Calculated properties

W (110), bare, full inhibitor layer of (diethylamino)trimethylsilane (bound by SiMe3(NEt2) → SiC7H18N* + ½ H2), 1.48 nm² cell, 2.0 molecules per nm² by r2SCAN+rVV10 → vacuum level relative to the Fermi level, E_vac − EF 2.85 eV
Cl/Al(100) with 6.3 Cl atoms nm⁻² adsorbed on the originally clean surface, 1.27 nm² cell by RPBE//r2SCAN+rVV10 (remark: a rebuilt layer, which a real surface needn't reach; r2SCAN+rVV10 missed its lab check on level shifts) → electronic work function 5.29 eV, modification-induced work function change, ΔΦ 1.05 eV
BH* on Ni(111), 0.85 nm² cell by rev-vdW-DF2 (remark: the surface itself rearranges; at best metastable in rev-vdW-DF2) → work function Φ at 23.6 nm⁻² 4.19 eV, mean atoms-in-molecules (Bader) net charge per adsorbate at 23.6 per square nanometre 0.01 e
atomic chlorine adsorbed as a layer on Al/Ru-terminated RuAl(110), 1.01 nm² cell by rev-vdW-DF2 (remark: at best metastable in rev-vdW-DF2; a forced packing, past saturation; lies above a mixture of thinner and denser layers in rev-vdW-DF2) → work function Φ at 12.8 nm⁻² 6.04 eV, mean atoms-in-molecules (Bader) net charge per adsorbate at 12.8 per square nanometre -0.53 e
CH3O-covered Al/Rh-terminated RhAl(110), 1.01 nm² cell by rev-vdW-DF2 (remark: the surface itself rearranges; may be far too high, as forms that rebuild the surface were set aside) → work function Φ at 11.9 nm⁻² 3.53 eV, mean atoms-in-molecules (Bader) net charge per adsorbate at 11.9 per square nanometre -0.83 e
(001) facet of θ-CuAl2, Al-terminated, with adsorbed CH3C, 1.46 nm² cell by rev-vdW-DF2 (remark: the surface itself rearranges; lies above a mixture of thinner and denser layers in rev-vdW-DF2) → work function Φ at 4.1 nm⁻² 4.07 eV, mean atoms-in-molecules (Bader) net charge per adsorbate at 4.1 per square nanometre -2.03 e, work function Φ at 6.2 nm⁻² 4.13 eV, mean atoms-in-molecules (Bader) net charge per adsorbate at 6.2 per square nanometre -1.99 e
one aluminum atom on a free-standing graphene sheet with a 21.8° tilt boundary of 5- and 7-membered carbon rings, where it lands, in a periodic sheet of 96 atoms by r2SCAN+rVV10 → work function of the atom-bearing side 4.16 eV
Ta (Im-3m, #229), free-standing (100) nanofilm (thickness 2.98 nm), 18 atomic layers by RPBE on rescaled r2SCAN geometries (remark: this method missed its lab check on elements' work functions) → workfunction ϕ 3.65 eV
one Zr adatom on unsupported graphene with a four-atom hole (a C and its three first neighbours) whose 6 dangling bonds are each passivated by one H, where it lands, in a periodic sheet of 74 atoms by r2SCAN+rVV10 → work function of the atom-bearing side 3.93 eV
F/Mo(110) with 28.6 F atoms nm⁻² adsorbed on the originally clean surface, 0.84 nm² cell by rev-vdW-DF2//r2SCAN+rVV10 (remark: a rebuilt layer, which a real surface needn't reach; r2SCAN+rVV10 missed its lab check on level shifts) → electronic work function 6.83 eV, modification-induced work function change, ΔΦ 2.05 eV
TiN(100) slab, initially bare, with H surface coverage of 22.4 atoms per square nanometre, 0.71 nm² cell by RPBE//r2SCAN+rVV10 (remark: a rebuilt layer, which a real surface needn't reach) → electronic work function 2.42 eV, modification-induced work function change, ΔΦ -0.22 eV
pseudomorphic Co on Os(0001), 2 monolayers by r2SCAN+rVV10 → electronic work function (EWF) 4.36 eV, nearest-neighbor distance from the first layer to substrate Os 2.58 angstrom, net Bader charge per atom of the first layer 0.13 e, magnitude of the Hirshfeld spin moment per top-layer atom 1.99 μB, top-layer εd relative to EF -1.76 eV